Calculations on a neutral Os-on-Y antisite in YOs3B2 [P6/mmm] (36-atom cell) with r2SCAN meta-GGA yield a mean outward NN displacement Δr around the defect of -0.071 Å and a maximum displacement of a host atom from its unrelaxed position of 0.146 Å.
With r2SCAN meta-GGA, we obtain for a neutral K monovacancy in KTaO3 [Cmmm] (30-atom host supercell) a mean outward NN displacement Δr around the defect of -0.023 Å and a maximum displacement of a host atom from its unrelaxed position of 0.640 Å.